{"compound": "Fe5Pt4", "space_group": "I4/mmm", "system": "(110) surface", "method": "RPBE", "remark": "on (110), next to Fe and Pt", "RPBE dissociative adsorption energy of H2 (adjacent fragments) [eV]": -0.35}
{"compound": "Mn2Pd3", "space_group": "I4/mmm, No. 139", "system": "(001) surface", "method": "RPBE", "remark": "on (001), next to Mn and Pd", "RPBE dissociative adsorption energy of H2 (adjacent fragments) [eV]": -0.24}
{"compound": "Sc2Ni12P7", "space_group": "P-6, No. 174", "system": "(12-31) surface", "method": "RPBE", "remark": "on the NiP2 side of (12−31), next to Ni and Sc", "RPBE dissociative adsorption energy of H2 (adjacent fragments) [eV]": 0.02}
{"compound": "GeSi7", "space_group": "P-43m, No. 215", "system": "(100) surface", "method": "RPBE", "remark": "on (100), next to Si", "RPBE dissociative adsorption energy of H2 (adjacent fragments) [eV]": -1.68}
{"compound": "Mg8Zr", "space_group": "I4/mmm, No. 139", "system": "(110) surface", "method": "RPBE", "remark": "on (110), next to Mg", "RPBE dissociative adsorption energy of H2 (adjacent fragments) [eV]": 0.06}
{"compound": "KPtIn3", "space_group": "Pnma", "system": "(101) surface", "method": "RPBE", "remark": "on (101), next to Pt", "RPBE dissociative adsorption energy of H2 (adjacent fragments) [eV]": 0.20}
{"compound": "Ti2Si3", "space_group": "Pmmn, No. 59", "system": "(112) surface", "method": "RPBE", "remark": "on (112), next to Si and Ti", "RPBE dissociative adsorption energy of H2 (adjacent fragments) [eV]": -0.25}
{"compound": "Fe3Pd4", "space_group": "I4/mmm", "system": "(001) surface", "method": "RPBE", "remark": "on (001), next to Fe and Pd", "RPBE dissociative adsorption energy of H2 (adjacent fragments) [eV]": -0.25}
{"compound": "D024 HfPd3", "space_group": "P63/mmc", "system": "(0001) surface", "method": "RPBE", "remark": "on the second side of (0001), next to Hf and Pd", "RPBE dissociative adsorption energy of H2 (adjacent fragments) [eV]": -0.50}
{"compound": "TbNi2GeP", "space_group": "I4mm, No. 107", "system": "(103) surface", "method": "RPBE", "remark": "on the NiGe side of (103), next to Ge, Ni and Tb", "RPBE dissociative adsorption energy of H2 (adjacent fragments) [eV]": 0.27}
{"compound": "YMg4Ga2", "space_group": "P4_2/mnm, No. 136", "system": "(211) surface", "method": "RPBE", "remark": "on (211), next to Mg and Y", "RPBE dissociative adsorption energy of H2 (adjacent fragments) [eV]": -0.40}
{"compound": "CeGa2", "space_group": "P6/mmm, No. 191", "system": "(10-11) surface", "method": "RPBE", "remark": "on (10−11), next to Ce and Ga", "RPBE dissociative adsorption energy of H2 (adjacent fragments) [eV]": -0.29}